Calculated properties

formula  symmetry  case  functional  remark  result
Au2K2RbCsSb2  No. 6  -1.5% biaxial strain in the (001) plane  r2SCAN  doubtful  average high-frequency dielectric constant 6.591; polarization-averaged long-wavelength refractive index 2.567
MoW2Si  No. 131  on the lattice of V2MoSi  PBEsol  -  electronic density of states near the Fermi level (within about 0.2 eV) 0.400 states/eV per atom
VInO4-III  -  -  r2SCAN  -  lowest zone-center optical phonon frequency (negative if imaginary) 107.7 1/cm; directionally averaged lattice thermal conductivity κL at 300 K 11.79 W/(m·K); mean κ_lat of the monoisotopic crystal at T = 300 K 11.81 W/(m·K)
In4N3Sb  No. 6  -  GFN1-xTB (tight binding)  doubtful: it relaxed to a cell whose proportions differ from the given one's by over 8%  average volume per atom 19 Å³/atom
Au3Li3H4F2  No. 8  -  HSE06  -  formation energy per atom -0.9 eV/atom
Ga2YLaSi2  No. 164  -  PBEsol  -  theoretical E_gap 0.0 eV
PbVO2  No. 166  +1% uniaxial strain along [1-100]  HSE06  -  theoretical E_gap 0.0 eV
Mo2BaK2O8  No. 166  -2% uniaxial strain along [1-100]  r2SCAN  -  ΔE vs. the undeformed cell 0.874 meV per atom; σ (uniaxial, tension positive) -0.817 GPa
SrMgAl  P4/nmm  -  PBEsol  -  electronic density of states near the Fermi level (within about 0.2 eV) 0.674 states/eV per atom; Hill shear modulus 18.73 GPa; aggregate Young's modulus Y (VRH) 47.30 GPa; C11 57.44 GPa; C12 18.69 GPa; C13 26.08 GPa
SnCa4GeP4  No. 8  -  r2SCAN  -  average volume per atom 24 Å³/atom
Ru2LaSi2N  No. 139  -  r2SCAN+D3(BJ)  -  formation energy per atom -1.1 eV/atom
AuIn2Ni3  No. 191  -  PBEsol  -  product of resistivity and electron mean free path in the ab plane 11.50 10⁻¹⁶ Ω m²; c-axis resistivity–mean free path product 7.712 10⁻¹⁶ Ω m²; Poisson's ratio (Voigt–Reuss–Hill average) 0.339; isotropic aggregate VP 4.312 km/s; transverse acoustic velocity vT in polycrystalline form 2.127 km/s; Debye characteristic temperature from elastic data 280.3 K